Computed values

Compound; Space group; Functional; ε′(633 nm); Imaginary part of the dielectric constant at a wavelength of 633 nm
HfPdCu; P4/nmm, #129; r2SCAN meta-GGA; 9.8; 15
BaSr2Ir; Cmcm, #63; r2SCAN+rVV10; 0.55; 13
Na2Sc2Bi2O; I4/mmm; r2SCAN meta-GGA; 7.1; 6.2
Tb2CdGe2; P4/mbm, #127; r2SCAN meta-GGA; 13; 18